Computed values

crystal; case; functional; remark; result
H-terminated Si(111) (one H per surface Si atom); etch step (*Si)Ge(OH)3 + H(g) → *Si• + GeH(OH)3(g) (H• breaking the last Ge-Si back bond, from the Ge side), 1.15 nm² cell; r2SCAN+rVV10; its k-points omit Γ, so the gap may be too wide; "pre-reaction highest occupied energy level of the slab with respect to vacuum -5.17 eV; energy of the lowest unoccupied state of the initial slab, referenced to vacuum -3.74 eV; E_HOMO of the reacted slab (E_vac = 0, any gas product removed) -5.06 eV; slab LUMO energy vs. vacuum after reaction, with any gas-phase product removed -3.96 eV"
β-Si3N4(0001) with 6.0 NH2 and 6.0 NH per nm²; "reaction N-SiH2(NHtBu)* + H → N-SiH(NHtBu)* + H2 (hydrogen abstraction by a radical; following N-H* + SiH2(NHtBu)2 → N-SiH2(NHtBu)* + tBuNH2; the grafted Si is bonded to one NH of the surface), 1.50 nm² cell"; r2SCAN+rVV10; -; "post-reaction HOMO level of the slab relative to E_vac (any gaseous by-product removed) -4.03 eV; energy of the slab's lowest unoccupied state relative to the vacuum level after reaction and removal of any gas-phase product -1.83 eV; Δμz per cell (z outward, surface after the step minus surface before, any gaseous product removed) -0.03 e Å"
OH-terminated amorphous SiO2 (4.1 OH nm⁻²); "etch step (*O)SiF3 + Cl2(g) → *OCl + SiClF3(g) (Cl2 breaking the last Si-O back bond; once the site has reacted with 2 HF), at the Si that starts bonded to F at 1.56, F at 1.57, F at 1.57 and O at 1.60 Å, whose 1.60 Å bond breaks, 1.45 nm² cell"; r2SCAN+rVV10; "one patch of a glass that a learned potential made; one site of one small amorphous model; the surface is metastable, as it has a lower form"; "pre-reaction highest occupied energy level of the slab with respect to vacuum -8.19 eV; energy of the lowest unoccupied state of the initial slab, referenced to vacuum -1.76 eV"